Calculated properties

r²SCAN gives Au5Sb (P4/mmm) a states at the Fermi level per eV per atom of its element (Au 5d) of 0.072, a states at the Fermi level per eV per atom of its element (Sb 5s) of 0.035 and a states at the Fermi level per eV per atom of its element (Sb 5p) of 0.41.
r²SCAN predicts that CaScPt (Pnma) has a mean Bader basin volume (Ca) of 14.8 Å³, a mean Bader basin volume (Sc) of 13.2 Å³ and a mean Bader basin volume (Pt) of 41.8 Å³.
r2SCAN shifted to the HSE06 gap gives HgCd2NpO6 (R3) a refractive index at 589 nm (across c) of 2.36 and a refractive index at 589 nm (along c) of 2.33.
r²SCAN predicts that Fe3Ir2Pt (P4/mmm) has a calculated band gap with spin-orbit coupling of 0.00 eV.
r²SCAN predicts that ScPd3Au2 (Cmmm) has a field gradient Vzz (Sc) of 0.69 ×10²¹ V/m², a field gradient's asymmetry (Sc) of 0.68, a quadrupole coupling size (Sc) of 3.68 MHz and a highest NQR line (Sc) of 0.751 MHz.
r²SCAN gives YTh$_{3}$P$_{4}$ (Pm$\bar{3}$m) a nearest neighbours (Th–P) of 2.92 Å and a nearest neighbours (Y–P) of 2.92 Å.
r²SCAN predicts that ordered Sr$_{3}$Mg$_{0.5}$Zn$_{0.5}$ (I4/mmm) has a shear modulus of 9.9 GPa, a Young's modulus of 24.5 GPa, a Poisson ratio of 0.24, a density of 2.88 g/cm³, a hydrostatic bulk modulus of 15.7 GPa and a universal anisotropy index of 0.17.
r²SCAN gives ordered CaAu$_{3}$Ge$_{0.5}$Si$_{0.5}$ (Pmmn) a formation energy of -0.47 eV per atom.
r²SCAN gives Ni$_{5}$RuAl$_{6}$ (Cmmm) a field gradient Vzz (Ru) of -1.52 ×10²¹ V/m², a field gradient's asymmetry (Ru) of 0.42, a quadrupole coupling size (Ru) of 16.9 MHz and a highest NQR line (Ru) of 4.92 MHz.
r²SCAN predicts that BaY$_{2}$F$_{8}$ (BYF) (C2/m) has an elastic constant (C46) of -6.2 GPa.
r²SCAN gives Sr$_{3}$Zn$_{2}$In (P4/mmm) a nearest neighbours (Sr–Zn) of 3.36 Å and a nearest neighbours (Sr–In) of 3.49 Å.
r²SCAN predicts that ordered TiFeCoGa$_{0.5}$Al$_{0.5}$ (P$\bar{4}$m2) has an electrons per atom (filled shells, Ti 3d) of 2.9, a band centre from the valence band top (filled shells, Ti 3d) of -2.47 eV, an electrons per atom (filled shells, Fe 3d) of 7.1, a band centre from the valence band top (filled shells, Fe 3d) of -1.66 eV, an electrons per atom (filled shells, Co 3d) of 7.9 and a band centre from the valence band top (filled shells, Co 3d) of -2.16 eV.
HSE06 predicts that Na2SrSn3O8 (R3m) has a calculated band gap of 3.55 eV.
HSE06 predicts that Zn(AsF$_{6}$)$_{2}$ (zinc hexafluoroarsenate) (P$\bar{1}$) has a calculated band gap of 7.03 eV.
r2SCAN+rVV10 shifted to the HSE06 gap gives C$_{20}$H$_{16}$Br$_{2}$ (P$\bar{1}$) an onset of direct absorption at 1 per μm of 4.07 eV, a calculated onset above band gap of 0.18 eV, an onset of direct absorption at 10 per μm of 4.09 eV, a direct absorption at 589 nm of 0.00 per μm and an efficiency of an ideal solar cell 0.5 μm thick by direct absorption of 0.0 %.
r²SCAN gives Zr$_{4}$NbRh$_{3}$ (P4/mmm) a states at the Fermi level of 0.75 per eV per atom.
r2SCAN+rVV10 gives La(H2PO2)3·H2O (P-1) a nearest neighbours (H–O) of 0.98 Å, a nearest neighbours (H–P) of 1.41 Å, a nearest neighbours (P–O) of 1.51 Å and a nearest neighbours (La–O) of 2.45 Å.
r2SCAN+U predicts that MgMn2AsO4 (C2/c) has a magnetic moment of 0.00 μB per atom.
r²SCAN predicts that Tm2ReB6 (Pbam) has a formation energy of -0.76 eV per atom.
r2SCAN+rVV10 gives Rb2Sc2USe6 (C2/m, No. 12) a field gradient Vzz (Rb) of -5.46 ×10²¹ V/m², a field gradient's asymmetry (Rb) of 0.06, a quadrupole coupling size (Rb) of 17.6 MHz, a highest NQR line (Rb) of 8.82 MHz, a field gradient Vzz (Sc) of 0.151 ×10²¹ V/m² and a field gradient's asymmetry (Sc) of 0.25.
r²SCAN gives LaCuSeS (P21/c) an elastic constant (C11) of 78.8 GPa, an elastic constant (C12) of 49.4 GPa, an elastic constant (C13) of 51.0 GPa, an elastic constant (C22) of 146 GPa, an elastic constant (C23) of 49.0 GPa and an elastic constant (C33) of 106 GPa.
r²SCAN gives ZnSc$_{4}$N$_{2}$S (P$\bar{6}$m2) a resistivity times mean free path along worst axis of 53.5 ×10⁻¹⁶ Ω m².
r²SCAN predicts that SrInGaF$_{6}$ (P312) has a distance to the next valence band of 2.70 eV.
HSE06 predicts that LiPaNS (R$\bar{3}$m) has a sizes of the largest moments within atomic spheres (Pa) of 0.52 μB.
r²SCAN predicts that AgZnIn$_{3}$ (P2$_{1}$/m) has a mean Bader basin volume (Ag) of 21.2 Å³, a mean Bader basin volume (Zn) of 16.4 Å³ and a mean Bader basin volume (In) of 25.3 Å³.
r²SCAN predicts that SmOF (samarium oxide fluoride) (R$\bar{3}$m) has an elastic constant (C11) of 233 GPa, an elastic constant (C12) of 103 GPa, an elastic constant (C13) of 96.6 GPa, an elastic constant (C33) of 213 GPa, an elastic constant (C44) of 73.4 GPa and an elastic constant (C14) of 16.3 GPa.
r2SCAN+rVV10 gives SrNiBi$_{3}$ (Pmn2$_{1}$) a plasma frequency of 3.59 eV, a rms Fermi velocity of 5.11 ×10⁵ m/s, a resistivity times mean free path of 21.5 ×10⁻¹⁶ Ω m², a lowest plasma frequency of 3.32 eV, a highest plasma frequency of 3.80 eV and a resistivity times mean free path along best axis of 18.7 ×10⁻¹⁶ Ω m².
r2SCAN+rVV10 predicts that EuBr2 (P-3m1) has a hole mass (in the ab plane) of 14 m_e.
r2SCAN+U+rVV10 shifted to the HSE06 gap predicts that MnGa$_{2}$Br$_{6}$Cl$_{2}$ (C2/m) has an onset of direct absorption at 1 per μm of 4.61 eV, a calculated onset above band gap of 0.50 eV, an onset of direct absorption at 10 per μm of 5.26 eV, a direct absorption at 589 nm of 0.00 per μm and an efficiency of an ideal solar cell 0.5 μm thick by direct absorption of 0.0 %.
r²SCAN predicts that CdGaPS (R3m) has a shear modulus of 34.3 GPa, a Young's modulus of 88.9 GPa, a Poisson ratio of 0.30, a density of 4.52 g/cm³, a hydrostatic bulk modulus of 72.1 GPa and a universal anisotropy index of 0.71.
r²SCAN predicts that SrAg2As2 (P4/nmm) has an interband ε2 (0.5 eV) of 32, an interband ε2 (0.75 eV) of 26, an interband ε2 (1 eV) of 14, an interband ε2 (1.25 eV) of 9.5, an interband ε2 (1.5 eV) of 5.6 and an interband ε2 (2 eV) of 4.7.
r2SCAN+rVV10 gives KGeH (P2$_{1}$/m) a volume of 22.2 Å³ per atom.